1. Os (osmium) (space group P63/mmc, No. 194), unsupported nanowire of diameter 0.95 nm with its axis along [10-10], made, periodic cell containing 24 atoms: RPBE on rescaled r2SCAN geometries (remark: not checked against measurements) formation energy per atom relative to the parent bulk crystal at 0 K 1.304 eV/atom, effective surface energy γ_eff at 0 K (excess energy per nominal area) 3.48 J/m2
2. TaN (space group P-6m2), WC-type structure, in shear on (10-10) along [0001], other stresses relaxed: r2SCAN (remark: this method missed its lab check) ideal shear strength (first maximum of the true stress) 27.5 GPa, theoretical strength as a fraction of the shear modulus (τth/μ) 0.109
3. Sb-doped polar orthorhombic HfO2 (Pca2₁) with Sb on 18.8% of cation sites and charge-compensating vacancies on 4.69% of O sites, at zero stress, single quasirandom Hf26Sb6O61 supercell without domain walls, tensor axes: 1 long axis, 3 along P (P = 0 in fluorite): r2SCAN (remark: not checked against measurements) d33 -1.7 pm/V, d31 -7.4 pm/V, d32 -3.7 pm/V, d15 -12.7 pm/V, d24 4.1 pm/V, clamped-film piezoelectric coefficient d33,f along c -4.26 pm/V
4. hafnium-doped zinc blende GaN, 6.25% of cation sites, with vacancy compensation on 2.08% of cation sites, σ = 0, single SQS configuration, Ga44Hf3N48: r2SCAN+rVV10 CN_eff(Ga) 4.0, mean bond length at Ga sites 1.947 Å, CN_eff(Hf) 3.9, mean bond length at Hf sites 2.031 Å, CN_eff(N) 3.9, mean bond length at N sites 1.951 Å
5. sphalerite-structure AlN:Yb (25 at.% of cations), σ = 0, single SQS configuration, Al36Yb12N48: r2SCAN (remark: not checked against measurements) a-axis length 4.563 Å
6. amorphous In-Zn oxide (In:Zn = 1:3), Zn atom (bonded to 4 O; 3.98 Å from the defect) at an O vacancy holding one H (charge -1; as H on metal; the missing O was bonded to 1 In and 3 Zn; nearest metals Zn at 2.0 Å, Zn at 2.1 Å, Zn at 2.4 Å, In at 2.5 Å and Zn at 3.1 Å): r2SCAN (remark: not checked against measurements; a learned potential made the glass; it may ionize in a larger cell; metals trap two of the electrons, and in HSE06 such forms are almost never as stable as charge +1; includes a lasting rearrangement of the glass; without the cell's charged background, about 0.2 eV higher per unit of positive charge; with the core hole its sign may differ) ΔEB(Zn 1s, initial state) with respect to the pristine-film Zn average 0.08 eV, Zn 1s binding energy shift without final-state effects, relative to the same atom in the absence of the defect 0.26 eV
7. gas-phase dissociative ionization e⁻ + BMe(NH3) → BMe⁺ + NH3 + 2 e⁻: B2GP-PLYP-D3(BJ)//ωB97X-D3(BJ) (remark: not checked against measurements) thermochemical threshold at 0 K 8.94 eV
8. a-InGaO (In:Ga = 1:5), Ga atom (bonded to 4 O; 3.94 Å from the defect) at an O vacancy holding one H (charge +1; as H on metal; the missing O was bonded to 1 In and 3 Ga; nearest metals Ga at 2.0 Å, In at 2.3 Å, Ga at 2.4 Å, Ga at 2.9 Å and In at 3.6 Å): r2SCAN (remark: not checked against measurements; a learned potential made the glass; without the cell's charged background, about 0.2 eV higher per unit of positive charge; with the core hole its sign may differ) ΔEB(Ga 1s, initial state) with respect to the pristine-film Ga average 0.24 eV, Ga 1s binding energy shift without final-state effects, relative to the same atom in the absence of the defect 0.07 eV
9. gaseous SiF(OMe)3, name: fluorotrimethoxysilane: B2GP-PLYP-D3(BJ)//ωB97X-D3(BJ) (remark: not checked against measurements) IE_v 11.18 eV, adiabatic ionization energy 10.11 eV
10. ferroelectric lithium tantalate (space group R3c, No. 161), Ti_Ta center: DD-RSH-CAM (remark: this charge state isn't settled) nearest-neighbor Ti-O distance (charge state +3) 1.76 Å, titanium displacement from the lattice site in the +3 charge state 0.61 Å, nearest-neighbor Ti-O distance (charge state +2) 1.78 Å, titanium displacement from the lattice site in the +2 charge state 0.42 Å, nearest-neighbor Ti-O distance (charge state -1) 1.85 Å, titanium displacement from the lattice site in the -1 charge state 0.05 Å
11. H elimination from adsorbed cyclo[CCHCHCHCH] to adsorbed cyclo[CCCHCHCH] plus adsorbed H on the Si-terminated Mo3Si(110) surface: rev-vdW-DF2 (remark: this method missed its lab check) reaction barrier measured from the adsorbed reactant 1.02 eV
12. one Ru atom on free-standing monolayer 1T-SnS2 with one S vacancy in the upper face: HSE06+rVV10 on r2SCAN+rVV10 geometries (remark: not checked against measurements; from below, a trap on the path costs more to leave) ΔE‡ for downward passage through the sheet, relative to the landing site on the upper face 1.76 eV, crossing barrier from the lower face to the upper face, with the landed adatom as initial state 1.42 eV
13. La-substituted wurtzite Al0.83Sc0.17N (16.7% cation-site substitution), σ = 0, single SQS configuration, Al32Sc8La8N48: HSE06 κ⊥ (static, perpendicular to c, fixed strain) 11.97, low-frequency dielectric constant for E ∥ c, clamped cell 14.50
14. a-HfO2 with a surface OH coverage of 6.7 per nm², reaction [C4H9S]* + Hf(NEtMe)4 → NEtMe* + [C4H9S]Hf(NEtMe)3 (Hf(NEtMe)4 = tetrakis(ethylmethylamido)hafnium) at a full inhibitor layer of butanethiol (bound by BuSH + OH* → C4H9S* + H2O; 3.3 per nm²), 10 Pa gas pressure, 1.19 nm² cell: transition-state theory on ωB97M-V//r2SCAN+rVV10 (remark: not checked against measurements; from a constrained structure, not a true saddle; one patch of a glass that a learned potential made; with estimated vibrations) log10(r_net / s⁻¹) per site at 150 °C, competing reactions neglected -6.3, log10(r_net / s⁻¹) per site at 250 °C, competing reactions neglected -6.5, log10(r_net / s⁻¹) per site at 350 °C, competing reactions neglected -6.6
15. NbPd2 (space group Immm, No. 71): RPBE + Boltzmann transport (remark: the same calculation in r2SCAN missed its lab check) a-axis phonon-limited resistivity at 295 K 11.2 μΩ-cm, electron-phonon resistivity at 295 K along [010] 11.8 μΩ-cm, c-axis phonon-limited resistivity at 295 K 22.7 μΩ-cm, direction-averaged phonon-limited resistivity at 295 K 13.8 μΩ-cm
16. Ga substituting for one Al atom at a depth of 4.2 Å in Al/Ru-terminated RuAl(110): rev-vdW-DF2 Ga z-coordinate relative to the top atoms of the clean slab (positive towards vacuum) -4.21 Å, off-center displacement of Ga 0.00 Å, shortest Ga–Ru distance 2.58 Å, shortest Ga–Al distance 3.00 Å, net Bader charge of Ga 0.41 e, max. host atom displacement 0.02 Å